Simulation summary

Task: estimate the r2SCAN+rVV10 result for a short-circuited metal-insulator-metal stack (metal: Mo(110), insulator: wurtzite Al₀.₆₇Sc₀.₃₃N(0001)) (8 cation planes thick, ordered alloy with zigzag chains of the rarer cation, bcc Mo strained to fit the film, abrupt single-domain model, with Ru in place of the metal of the electrode's first plane at its top interface) (remark: not checked against measurements; an electrode reconstructed; such voltages were far off in lab checks, mostly with the wrong sign).
Answer: built-in potential difference at zero D field (electron SBH, top minus bottom) 0.24 V

Task: estimate the RPBE on r2SCAN+rVV10 geometries result for a shorted capacitor of polar (Pca21) Hf0.5Zr0.5O2 (111) between Pt(111) electrodes (6 cation planes thick, ordered alloy, fcc Pt strained to fit the film, abrupt single-domain model, polarization counted from cubic fluorite, with W in place of all the outermost cations and 1 O added for each outermost cation at its top interface) (remark: not checked against measurements; an electrode reconstructed; sensitive to spin; such voltages were far off in lab checks, mostly with the wrong sign).
Answer: built-in potential difference at zero D field (electron SBH, top minus bottom) -0.29 V